With PBEsol, we obtain for Ni5SiP (space group P4/mmm) an energy of formation of -0.56 eV/atom. Calculations on Cu2Si (space group Immm) with LDA yield an energy of formation of -0.04 eV/atom. Calculations on ReNi8 (space group #139) with LDA yield an energy of formation of -0.04 eV/atom. Calculations on Mg2VN3 (space group #15) with r2SCAN yield an energy of formation of -1.14 eV/atom. With LDA, we obtain for Al5P3As2 (space group R3m) an energy of formation of -0.58 eV/atom. With LDA, we obtain for VRuAs (space group #216) an energy of formation of -0.33 eV/atom. Calculations on Sc2O2ClBr (space group P4mm) with PBEsol yield an energy of formation of -2.92 eV/atom. Calculations on half-Heusler ScPdBi with MS-B86bl yield an energy of formation of -0.91 eV/atom. Calculations on Ga4AlAsSb4 (space group #160) with r2SCAN yield an energy of formation of -0.26 eV/atom. With HSE06, we obtain for InRh2Si (space group #123) (remark: doubtful: it includes the strain energy of another functional's geometry) an energy of formation of -0.83 eV/atom. With HSE06, we obtain for CaFe2As2 (space group #164) (remark: not the ground state; doubtful) an energy of formation of -0.59 eV/atom. With HSE06, we obtain for Ag3AuSn2 (space group #164) an energy of formation of 0.07 eV/atom. Calculations on SrO4Br2 (space group Ccce) with rVV10 yield an energy of formation of -1.04 eV/atom. Calculations on CsVP2 (space group #227) with HSE06 yield an energy of formation of -0.39 eV/atom. With PBEsol+D3, we obtain for Al3As2P (space group #44) (remark: doubtful: it includes the strain energy of another functional's geometry) an energy of formation of -0.47 eV/atom. Calculations on Ga2Al2AsP3 (space group #156) with PET-OMat-S (machine-learned potential) yield an energy of formation of -0.49 eV/atom.